DFT results

HSE gives In3P2Sb [Cm] a calculated band gap of 0.25 eV.
PBEsol+DMFT predicts that tetragonal WCo2Ni [P4/mmm] has a calculated band gap of 0.00 eV.
HSE gives 6H-SiC [P63mc] (+1.6% biaxial strain in the (0001) plane) a calculated band gap of 2.87 eV. When unstrained SiC (6H, P63mc) is measured, the band gap is 3.03 eV (300 K).
HSE12 predicts that rhombohedral Bi [R-3m] has a calculated band gap of 0.00 eV. Experimentally, it has a smallest direct gap of 0.01 eV (semimetal, gap at L point, approximate).
r²SCAN predicts that trigonal Ga3AlPAs3 [P3m1] (+2% biaxial strain in the (0001) plane, other dimensions held) has a calculated band gap of 1.03 eV.
HSE06+D3(BJ) predicts that Hf3Te2 [I4/mmm] (+1.5% biaxial strain in the (001) plane, other dimensions held) has a calculated band gap of 0.00 eV.
vdW-DF3-opt2 gives tetragonal BaAu3In [I4mm] a calculated band gap of 0.00 eV.
PBEsol+DMFT predicts that spinel MgTi2O4 (+3% biaxial strain in the (110) plane, other dimensions held) has a calculated band gap of 0.00 eV.
DD-r2SCANH gives tetragonal ordered Mg0.5Zn0.5O [P-4m2] a calculated band gap of 4.86 eV. Experiment gives Mg0.5Zn0.5O (alloy) a band gap of 4.5 eV (film, metastable solid solution).
HSE gives hexagonal delafossite YCuO2 (+3.6% shear strain between [11-20] and [1-100]) a calculated band gap of 3.89 eV. In experiments on unstrained YCuO2 (phase not stated), the optical gap is 3.5 eV.
GW (G0W0@r2SCAN) predicts that GaHI [Immm] has a calculated band gap of 3.13 eV.
DD-r2SCANH gives YSc3S6 [Cm] a calculated band gap of 2.94 eV.
HSE predicts that Sr3SeTe2 [Immm] has a calculated band gap of 2.54 eV.
r2SCAN0 predicts that HgZnO2 [R3m] has a calculated band gap of 0.85 eV.
DFT-LDA gives orthorhombic InTaO4 [Cmmm] (+2% uniaxial strain along [100], other dimensions held) a calculated band gap of 2.40 eV.
GGA-PBEsol predicts that BaSi2 [P6/mmm] has a calculated band gap of 0.00 eV. Experiment gives BaSi2 (orthorhombic, BaSi2 type, Pnma) a band gap of 1.3 eV (300 K, indirect; one of two listed values).
MS1 predicts that cubic TiFe4Pd [F-43m] (remark: doubtful) has a calculated band gap of 0.00 eV.
HSE gives monoclinic CaMgIn2I6 [Pm] a calculated band gap of 2.98 eV.
HSE predicts that orthorhombic TiMoGe [Pmmn] has a calculated band gap of 0.00 eV.
HSE gives BeZn3STe3 [R3m] a calculated band gap of 1.62 eV.
HSE predicts that tetragonal Pd3Cd2 [I4/mmm] has a calculated band gap of 0.00 eV.
DD-RSH-CAM gives trigonal AlAsSiSe [P3m1] a calculated band gap of 1.90 eV.
GGA-PBEsol predicts that monoclinic ordered Sc0.5Ga0.5N [C2/m] (on the lattice of ScInN2) has a calculated band gap of 0.93 eV.
PBEsol+D3(BJ)+SOC predicts that Ba2SrAg [P4mm] has a calculated band gap of 0.00 eV.